{"compound": "GaSe", "space_group": "P-6m2", "system": "C substituting for Se (site 1 of 2), 1 in 16", "method": "r2SCAN+D3(BJ)", "remark": "doubtful", "mean dopant–neighbour distance over the 3 closest atoms [Å]": 1.962}
{"compound": "alpha-B2Mo", "system": "selenium-on-boron substitution (Se_B), 12.5% Se doping", "method": "r²SCAN", "mean dopant–neighbour distance over the 3 closest atoms [Å]": 2.691, "volumetric strain based on volume per atom [%]": 47.90}
{"compound": "CN4Si2", "space_group": "No. 7", "system": "tellurium-on-nitrogen substitution (Te_N) (3-fold site), substituted fraction x = 1/16", "method": "HSE06", "mean dopant–neighbour distance over the 3 closest atoms [Å]": 2.603, "volumetric strain based on volume per atom [%]": 4.085}
{"compound": "CdI2-type PdTe2", "system": "selenium-on-tellurium substitution (Se_Te), substituted fraction x = 1/36", "method": "r²SCAN", "mean dopant–neighbour distance over the 3 closest atoms [Å]": 2.603, "volumetric strain based on volume per atom [%]": -0.451}
{"compound": "AgC4N3", "space_group": "No. 46", "system": "hafnium-on-silver substitution (Hf_Ag), substituted fraction x = 1/4", "method": "rVV10", "mean dopant–neighbour distance over the 3 closest atoms [Å]": 2.204, "volumetric strain based on volume per atom [%]": 5.306}
{"compound": "BiSeO3Cl", "space_group": "P212121", "system": "Al substituting for Se, 1 in 4", "method": "HSE06", "mean dopant–neighbour distance over the 3 closest atoms [Å]": 1.742, "volumetric strain based on volume per atom [%]": 0.068}
{"compound": "rhombohedral BaBiO3", "space_group": "R-3", "system": "Zr substituting for Ba, 1 in 8", "method": "r²SCAN", "mean dopant–neighbour distance over the 3 closest atoms [Å]": 2.039, "volumetric strain based on volume per atom [%]": 0.462}
{"compound": "HfS2TaTe2", "space_group": "No. 156", "system": "fluorine-on-sulfur substitution (F_S) (next to 3 Ta), substituted fraction x = 1/8", "method": "r2SCAN+D3(BJ)", "remark": "doubtful: a reported test of magnetic order or of stability may not show what is said of it", "mean dopant–neighbour distance over the 3 closest atoms [Å]": 2.561}
{"compound": "S2Ta", "space_group": "No. 166", "system": "oxygen-on-sulfur substitution (O_S), 3.12% O doping", "method": "r2SCAN+D3(BJ)", "mean dopant–neighbour distance over the 3 closest atoms [Å]": 2.096}
{"compound": "ordered InSe0.5S0.5", "space_group": "No. 10", "system": "phosphorus-on-sulfur substitution (P_S), substituted fraction x = 1/8", "method": "r2SCAN+D3(BJ)", "mean dopant–neighbour distance over the 3 closest atoms [Å]": 2.556, "volumetric strain based on volume per atom [%]": -2.339}
{"compound": "BiGaHRb", "space_group": "No. 156", "system": "tellurium-on-bismuth substitution (Te_Bi), 16.7% Te doping", "method": "r²SCAN", "remark": "doubtful: the k-mesh, or the interpolation on it, may be too coarse", "mean dopant–neighbour distance over the 3 closest atoms [Å]": 2.820}